## diffusion of the pair of substitutional Mg and a vacancy on Al sites along the Σ3 (111)[1-10] symmetric tilt grain boundary in CsCl-type IrAl
DFT (PBEsol) results
remark: not checked against measurements
migration barrier along [1-10]: 1.56 eV
migration barrier along [11-2]: 1.56 eV
lowest activation energy for migration along the boundary minus that in the bulk: -1.22 eV
migration barrier in the easiest direction minus the bulk's, plus the segregation energy: 0.34 eV